crystal, symmetry, functional, remark, result, observed
Al₂ZrO₅, No. 59, the RPA on formation and cohesion (on r2SCAN's orbitals), from hcp Zr, energy of formation from the elements within the RPA -3.39 eV atom⁻¹, -
Y₂IrGe, No. 11, the RPA on formation and cohesion (on r2SCAN's orbitals), -, energy of formation from the elements within the RPA -0.91 eV atom⁻¹; RPA cohesive energy 5.83 eV atom⁻¹, -
PIO₄, No. 82, the RPA on formation and cohesion (on r2SCAN's orbitals), -, energy of formation from the elements within the RPA -1.32 eV atom⁻¹; RPA cohesive energy 3.71 eV atom⁻¹, -
SrNiF₆, No. 148, the RPA on formation and cohesion (on r2SCAN's orbitals), -, energy of formation from the elements within the RPA -2.53 eV atom⁻¹; RPA cohesive energy 3.80 eV atom⁻¹, -
Cs₂C₂, No. 189, the RPA on formation and cohesion (on r2SCAN's orbitals), -, energy of formation from the elements within the RPA 0.09 eV atom⁻¹, -
KVO3, Pbcm, the RPA on formation and cohesion (on r2SCAN's orbitals), -, energy of formation from the elements within the RPA -2.41 eV atom⁻¹, formation enthalpy = -1170 kJ/mol (orthorhombic)
Mg2OF2, R-3m, the RPA on formation and cohesion (on r2SCAN's orbitals), -, energy of formation from the elements within the RPA -3.44 eV atom⁻¹; RPA cohesive energy 4.77 eV atom⁻¹, -
ScPdB, No. 47, the RPA on formation and cohesion (on r2SCAN's orbitals), -, energy of formation from the elements within the RPA -0.81 eV atom⁻¹; RPA cohesive energy 5.18 eV atom⁻¹, -